DFT results

According to HSE06 on r²SCAN+rVV10 geometries, Ba3Zr2O7 (Ruddlesden-Popper) (at zero stress) (remark: not checked against measurements) has an energy relative to 2 perovskite BaZrO3 + 1 rock-salt BaO of -207.7 meV per formula unit.